With r²SCAN+rVV10, we obtain for the reaction SnCl4(g) → SnCl3* + Cl* (dissociative adsorption; SnCl3 goes to the Si rest atom and Cl to the Si adatom) at an adatom and the nearest rest atom (bare Si and bare Si) on clean Si(111)-2×2 with adatoms (1.54 nm² cell) a change in the cell's outward dipole (with the products adsorbed, from the surface before the step) of -0.50 e Å.
With r²SCAN+rVV10, we obtain for the etch step (*Ge)SiH(OH)2 + HCl(g) → *GeH + SiHCl(OH)2(g) (HCl breaking the last Si-Ge back bond) on H-covered Ge(111) with one adatom bound to each topmost Ge (1.25 nm² cell) a change in the cell's outward dipole (at the transition state, from the surface before the step) of -0.07 e Å, a Hirshfeld charge of the reacting Ge atom (at the transition state) of 0.05 e, a Hirshfeld charge of the reacting Si atom (at the transition state) of 0.42 e, a Hirshfeld charge of the reacting Cl atom (at the transition state) of -0.21 e, a Hirshfeld charge of the reacting H atom (at the transition state) of -0.02 e and a change in the cell's outward dipole (after the step, with any gaseous product gone, from the surface before the step) of 0.23 e Å.
With r²SCAN+rVV10, we obtain for the reaction O-H* + BCl3 + MeNH2 → O-BCl2* + MeNH2·HCl (first ligand exchange) on α-cristobalite SiO₂(101) surface with 4.9 single silanol groups/nm² (1.63 nm² cell) a change in the cell's outward dipole (after the step, with any gaseous product gone, from the surface before the step) of 0.06 e Å.
With r²SCAN+rVV10, we obtain for the reaction SiHCl* → SiCl* + H* (decomposition of an adsorbed fragment; the group's H moves to a surface Ge atom that is two bonds from its site) bridging the two atoms of one dimer (Ge and Ge) on clean Si(001)-2×1 apart from a top layer of Ge (2.36 nm² cell) a change in the cell's outward dipole (at the transition state, from the surface before the step) of -0.11 e Å, a Hirshfeld charge of the reacting Ge atom (at the transition state) of 0.06 e, a Hirshfeld charge of the reacting Si atom (at the transition state) of 0.16 e, a Hirshfeld charge of the reacting H atom (at the transition state) of -0.07 e and a change in the cell's outward dipole (with the products adsorbed, from the surface before the step) of -0.12 e Å.
Calculations on the etch step (*N)2(*NH)SiF + H2O(g) → (*N)(*NH)SiF(OH) + *NH (H2O breaking the Si-N back bond (to *N)) on β-Si₃N₄(0001) (F: 6.0 nm⁻², NH: 6.0 nm⁻²) (1.50 nm² cell) with r²SCAN+rVV10 yield a change in the cell's outward dipole (with the products adsorbed, from the surface before the step) of 0.08 e Å.